| Formula | Case | Functional | Remark | Result |
|---|---|---|---|---|
| pristine (110) facet of Ta | ordered monolayer of the phosphonic acid C12H24F3O3P (R-PO(OH)2 → RPO3H* + ½ H2, R = 12,12,12-trifluorododecyl) | optB88-vdW on rev-vdW-DF2 geometries | this kind of calculation missed its lab check | packing density with the lowest energy per molecule among 3.26, 3.72 and 4.35 3.26 molecules/nm² |
| surface decomposition of SiCl2I* to SiCl2* + I* on the Si termination of Mo5Si3(110) | - | harmonic transition-state theory on r²SCAN+rVV10//rev-vdW-DF2 | the same calculation in rev-vdW-DF2 missed its lab check on barriers; the saddle is mainly another motion than the bond's breaking | decadic logarithm of the forward rate coefficient in s⁻¹ at 200 °C 12.7; decadic logarithm of the forward rate coefficient in s⁻¹ at 300 °C 12.7; decadic logarithm of the forward rate coefficient in s⁻¹ at 400 °C 12.7; log10 kb (s⁻¹ per site, unit coverages) at 300 °C 0.2 |